[r²SCAN+rVV10] HF adsorbate on a free graphene layer, 0.77 intact molecules per nm²: minimum nonbonded H(ads)···C(surf) distance = 2.17 Å, largest F-H bond length change upon adsorption = 0.006 Å